First-principles data

* cyclo[CCH(O)CH2CH2CCHCH2CH2]_ad + O_ad → cyclo[CCH(O)CH2CH2CCHCHCH2]_ad + OH_ad on the (100) surface of Rh: rev-vdW-DF2 (remark: not checked against measurements) Δ_rE for separately adsorbed species -0.58 eV
* unpassivated Ir(111) surface, reaction W(CO)6 → W(CO)5* + CO* (dissociative adsorption), 1.02 nm² slab cell: RPBE//r2SCAN+rVV10 (remark: not checked against measurements) E(product, best site found) − E(separated reactants) -1.27 eV
* reaction Al(CH3CH(CH2)CH3)2(acac)* → Al(CH3CH(CH2)CH3)(acac)* + CH3CH(CH2)CH3* on Al/Cu-terminated θ-CuAl2(101), acac: acetylacetonate: optB88-vdW//rev-vdW-DF2 (remark: this method puts whole depositions too far uphill) Δ_rE for separately adsorbed species -0.71 eV
* reaction Ru(EtCp)2* + O* → Ru(EtCp)* + cyclo[C(CH2CH3)CHCH(O)CHCH]* on Ru(10-11): rev-vdW-DF2 (remark: this method puts whole depositions too far uphill) Δ_rE for separately adsorbed species -1.79 eV
* decomposition of adsorbed Hf(NH)F to adsorbed HfF and adsorbed NH on Hf/N-terminated HfN(100): r2SCAN+rVV10//rev-vdW-DF2 (remark: this method puts whole depositions too far uphill) Δ_rE for separately adsorbed species 2.30 eV
* (101)-oriented alpha-cristobalite SiO2 with a silanol number of 4.9 OH/nm2 (all single silanols), reaction O-AlMeCl* + N2H4 → O-AlCl(NHNH2)* + CH4 (co-reactant's ligand exchange; following O-H* + AlMe2Cl → O-AlMeCl* + CH4; the grafted Al is bonded to one O and one OH of the surface), periodic cell with a 1.63 nm² cross section: HSE06-D3(BJ)//r2SCAN+rVV10 (remark: not checked against measurements) reaction energy after byproduct desorption, relative to the separated reactants -0.75 eV, reaction energy from separated reactants to separated products at the most favorable site found -1.17 eV, energy change on going from infinitely separated reactants to surface-bound products, before any desorb -0.94 eV, energy required to desorb the gaseous product 0.19 eV
* Si(111) whose top-layer Si atoms each carry one H, etch step (*Si)SiI3 + I(g) → *Si• + SiI4(g) (I• breaking the last Si-Si back bond; once the site has reacted with 2 HI), lateral cell area of 1.15 nm²: HSE06-D3(BJ)//r2SCAN+rVV10 with a ωB97M-V cluster correction (remark: not checked against measurements; other bonds change too; the path was followed in a higher electronic state; without the halogen atom's spin-orbit coupling) E(adsorbed products) − E(separated reactants) -1.74 eV
* F transfer from adsorbed SiF3CH3 to the Si/Ti-terminated C54-TiSi2(131) surface (unit cell with a < b < c) to give SiF2CH3* and F*: rev-vdW-DF2 (remark: not checked against measurements) Δ_rE for separately adsorbed species -1.04 eV